DFT results

We ran RPBE on the Au–vacancy pair in hcp Co (No. 194) (in the lowest-energy configuration along its migration path) and found that its local magnetic moment on the solute atom is 0.1 Bohr magnetons and its total magnetization change on defect formation is -2.8 Bohr magnetons. When the Co–vacancy pair in fcc Ni (in the lowest-energy configuration along its migration path) is calculated with PBEsol, the local magnetic moment on the solute atom is 1.7 Bohr magnetons and the total magnetization change on defect formation is 0.7 Bohr magnetons.